First-principles data

Q: What does RPBE give for diffusion of the Al vacancy along the Σ5 (310)[001] symmetric tilt grain boundary in CsCl-type NiAl (remark: not checked against measurements)?
A: The segregation energy relative to the same defect in bulk NiAl (negative = favourable) is -0.73 eV.